Calculated properties

the reaction (CH3)2NNH2* → N(CH3)2* + NH2* on Ru(0001) precovered with 0.6 cymene per nm², 1.59 nm² cell, cymene: p-cymene by RPBE//rev-vdW-DF2 -> activation barrier from the adsorbed reactant 0.27 eV
CCHCHCHCCHCHC(ads) → CHCHCHC(ads) + CCHCHC(ads) on O-covered Rh(111), initial O coverage 6.0 atoms nm⁻², periodic surface cell of 1.01 square nanometres by RPBE//rev-vdW-DF2 (remark: the layer rearranges into a higher form than its reference, and a lower one may exist) -> activation barrier from the adsorbed reactant 1.10 eV
reaction Hf(CH3)2Cp2* → Hf(cyclo[CCHCHCHCH])(CH3)2(Cp)* + H* on Hf/N-terminated HfN(100) by optB88-vdW//rev-vdW-DF2 (remark: the same calculation in rev-vdW-DF2 missed its lab check; an adsorbed state has a lower form, perhaps behind a barrier; the saddle has no imaginary mode on a rigid slab) -> activation barrier from the adsorbed reactant 0.63 eV
the reaction N2H4* → NH2NH* + H* on Mo(110) precovered with 2.9 (CH3)3CN per nm², 1.75 nm² cell by r²SCAN+rVV10//rev-vdW-DF2 (remark: the same calculation in rev-vdW-DF2 missed its lab check on clean surfaces' barriers) -> activation barrier from the adsorbed reactant 0.54 eV, reverse activation barrier from the separately adsorbed products 2.18 eV
Co(CH₂CHCH₂)(CO)₃* → Co(CH₂CHCH₂)(CO)₂* + CO* on H-precovered, Si-terminated CoSi₂(111) (8.1 H/nm²), periodic surface cell of 1.49 square nanometres by RPBE//rev-vdW-DF2 (remark: the layer has a lower arrangement that the search missed; the reactant is unbound in this method, so this means little) -> activation barrier from the adsorbed reactant 0.24 eV
reaction H2* → 2 H* on Al-terminated RuAl(100) precovered with 3.7 N(CH3)2 per nm², periodic surface cell of 1.07 square nanometres by optB88-vdW//rev-vdW-DF2 (remark: the same calculation in rev-vdW-DF2 missed its lab check on clean surfaces' barriers; the layer rearranges into a lower form than its reference; the layer has a lower arrangement that the search missed; counts from the reactant's rearranged layer) -> activation barrier from the adsorbed reactant 0.98 eV
reaction Ni(CH2CHCH2)(Cp)* → Ni(CH2CHCH2)* + (Cp)* on Al-terminated NiAl(100) by optB88-vdW//rev-vdW-DF2 (remark: the same calculation in rev-vdW-DF2 missed its lab check) -> activation barrier from the adsorbed reactant 0.18 eV, energy of the transition state relative to the gas-phase reactant -3.60 eV
COH(a) → CO(a) + H(a) on the Ir(100) facet by optB88-vdW//rev-vdW-DF2 (remark: the same calculation in rev-vdW-DF2 missed its lab check) -> activation barrier from the adsorbed reactant 0.81 eV
reaction H2* → 2 H* on Al-terminated θ-CuAl2(001) precovered with 7.5 I per nm², periodic surface cell of 1.46 square nanometres by RPBE//rev-vdW-DF2 (remark: the surface itself rearranges; the layer rearranges into a higher form than its reference, and a lower one may exist; may include a further rebuilding of the surface) -> activation barrier from the adsorbed reactant 1.47 eV, reverse activation barrier from the separately adsorbed products 1.07 eV, energy of the transition state relative to the gas-phase reactant 1.49 eV, energy of the transition state less that on the clean surface, both relative to the gas 0.74 eV
AlCl₃* → AlCl₂* + Cl* on η2-CuAl(001) (Al/Cu-terminated, axis convention b < c < a) by rev-vdW-DF2 (remark: this method missed its lab check) -> activation barrier from the adsorbed reactant 0.56 eV, energy of the transition state relative to the gas-phase reactant -1.65 eV
SiH₂I₂(ad) → SiHI₂(ad) + H(ad) on NiSi(111) (Ni/Si-terminated) with dmap precoverage 1.9 nm⁻², 1.54 nm² cell, dmap: 1-dimethylamino-2-propoxide by RPBE//rev-vdW-DF2 (remark: the layer has a lower arrangement that the search missed; the reactant is unbound in this method, so this means little) -> activation barrier from the adsorbed reactant 0.15 eV
C₂H₆(a) → C₂H₅(a) + H(a) on the W(110) facet by rev-vdW-DF2 (remark: this method missed its lab check) -> activation barrier from the adsorbed reactant 0.62 eV, energy of the transition state relative to the gas-phase reactant 0.37 eV
decomposition of adsorbed MoOBr₃ to adsorbed MoBr₃ and adsorbed O on the silicon-terminated (10-11) face of hexagonal MoSi₂ by rev-vdW-DF2 (remark: this method missed its lab check; the surface itself rearranges; further bonds break past the saddle) -> activation barrier from the adsorbed reactant 0.88 eV
cleavage of AlCl₃* into AlCl₂* + Cl* on an Al₃Ti(110) slab terminated by Al and pre-covered by 3.6 N(CH₃)₂ per nm², periodic surface cell of 1.4 square nanometres by optB88-vdW//rev-vdW-DF2 (remark: the same calculation in rev-vdW-DF2 missed its lab check on clean surfaces' barriers; the barrier may be too high, as the path starts above the reactants' lowest state) -> activation barrier from the adsorbed reactant 1.28 eV, energy of the transition state relative to the gas-phase reactant -0.49 eV, energy of the transition state less that on the clean surface, both relative to the gas 1.30 eV
decomposition of chemisorbed or physisorbed CH₃CCH to surface-bound CH₃CC and H on Si/Ti-terminated Ti₅Si₃(0001) by RPBE//rev-vdW-DF2 (remark: the program warned about an electronic state) -> activation barrier from the adsorbed reactant 1.11 eV, energy of the transition state relative to the gas-phase reactant -2.08 eV
SiH₃N(CH₃)₂* → N(CH₃)₂* + SiH₃* on Br-precovered, Si-terminated NbSi₂(10-12) (6.5 Br/nm²), periodic surface cell of 1.53 square nanometres by optB88-vdW//rev-vdW-DF2 (remark: the same calculation in rev-vdW-DF2 missed its lab check on clean surfaces' barriers; the surface itself rearranges) -> activation barrier from the adsorbed reactant 2.02 eV, energy of the transition state relative to the gas-phase reactant 1.47 eV